DFT results

hybrid DFT (HSE06) run on Cs2TlInI4 (P2/m) finished: mean I-site bond distance (CN = 6) = 3.727 Å